Ga2S3 (space group R-3c) | Boltzmann equation in r²SCAN | share of the lattice thermal conductivity that is tunnelling between modes at 300 K by the Boltzmann equation in r2SCAN 13.22 % | ratio of the best direction's lattice thermal conductivity to the worst's at 300 K by the Boltzmann equation in r2SCAN 1.63 | lattice thermal conductivity in its worst direction at 300 K by the Boltzmann equation in r2SCAN 2.40 W/(m K) | mean width of the phonons, as a share of their frequency, at 300 K by the Boltzmann equation in r2SCAN 4.29 % | mean lattice thermal conductivity in r2SCAN at 300 K 2.9 W/(m K)
Na3SbS3 (space group #198) | r²SCAN+rVV10 | formation energy -1.04 eV per atom
α-ZnP2O6 | Slack's formula on r²SCAN's elastic constants | lattice thermal conductivity at 300 K by Slack's formula 4.3 W/(m K)
Ca3ZnSi2 (space group #11) | DFT-r2SCAN | density 2.82 g/cm³ | energy above competing phases 62 meV/atom | cohesive energy 3.32 eV/atom | states at Fermi level 0.10 per eV per atom
weberite-type La3TaO7 (space group Cmcm), (110) surface | DFT-r2SCAN | surface energy 1.01 J/m²
InSb3S6 (space group #160) | r²SCAN+rVV10 | shear modulus 18 GPa | Young's modulus 47 GPa
β-Si3N4 (space group P63/m) | DFT-HSE06 | static dielectric constant 7.6 [experiment: static permittivity = 7.9 (β, ceramic, 298 K)]
Nd2GeI2 (space group #164) | HSE06+D3 | volume 33.6 Å³ per atom
CrB-type ScSi (space group #63) | DFT-PBEsol | net magnetic moment 0.00 μB per atom
ScHf2Sn (space group #123) | DFT-r2SCAN | density 9.94 g/cm³ | energy above competing phases 158 meV/atom | cohesive energy 5.28 eV/atom | states at Fermi level 1.21 per eV per atom
MgZnS2 (space group Pna21), temperature: 300 | DFT-r2SCAN | lattice thermal conductivity along c at 300 K by the Boltzmann equation in r2SCAN 13.39 W/(m K)
MoTeSe (space group P-3m1) | r²SCAN+rVV10 | density 7.25 g/cm³ | energy above competing phases 29 meV/atom | cohesive energy 4.24 eV/atom
Heusler ScNi2Sn (space group #225) | r²SCAN+rVV10 | shear modulus 61 GPa | Young's modulus 162 GPa
Cu7Al (space group #225) | DFT-r2SCAN | shear modulus 56 GPa | Young's modulus 150 GPa
lisiguangite (BiCuPtS3) | DFT-r2SCAN | formation energy -0.47 eV per atom
NaCrO(AsO4) (space group #15) | r²SCAN+U (remark: the magnetic order is undecided) | largest atomic moment 1.79 μB | magnetisation 0.26 T | size of the spin polarisation at Fermi level 100 % | lead of parallel spins over the best other order 0.0 meV per magnetic atom
Sn2Te5 (space group #12) | DFT-r2SCAN | Debye mean of the sound speeds 1.35 km/s | highest sound speed in any direction 2.98 km/s | lowest sound speed in any direction 0.91 km/s | acoustic impedance of a polycrystal 12.4 MRayl | least lattice thermal conductivity at 300 K by Cahill's model 0.24 W/(m K)
U2Co3Ge (space group #194) | DFT-r2SCAN | formation energy -0.27 eV per atom
(710) Na6GaGe2 surface (space group #12) | r²SCAN+rVV10 (remark: perhaps lowered by a distortion) | surface energy 0.25 J/m²
CdCN2 (space group R-3m) | BSE on r²SCAN | linear dichroism of the N K edge 3.24 Mb | depth of the N K edge's first peak under the conduction band by the Bethe-Salpeter equation 1.0 eV
Sc3Ti2N4 (space group #164) | r²SCAN, from the optical spectrum | plasma energy of the free electrons 2.92 eV
La2SBr2 (space group #166) | rev-vdW-DF2 | density 5.18 g/cm³ | energy above competing phases -20 meV/atom | states at Fermi level 0.40 per eV per atom
ScZr3N (space group #221) | DFT-r2SCAN | ratio of the second-greatest to the greatest of the three principal plasma energies 1 | share of sunlight that a flat surface absorbs 44 % | transmittance of daylight through a film 10 nm thick 30 % | plasmonic quality −ε1/ε2 at 633 nm 0.00 | reflectance at 633 nm 45 % | contrast of the reflectance between polarisations at 633 nm 0 points
LaPtI (space group #198) | DFT-r2SCAN | net magnetic moment 0.00 μB per atom